Calculated properties

inverse spinel MgIn2S4 (Imma, #74), gap: G0W0, wavelength: 450, thickness: 500 by r2SCAN with independent particles and G0W0's gap → spread in the absorption edge across light polarizations 0.22 eV, optical absorption coefficient α at 450 nm 3.67 per μm, photovoltaic efficiency limit for an absorber thickness of 500 nm 11.9 %, high-frequency dielectric constant ε_∞ in the independent-particle approximation 5.71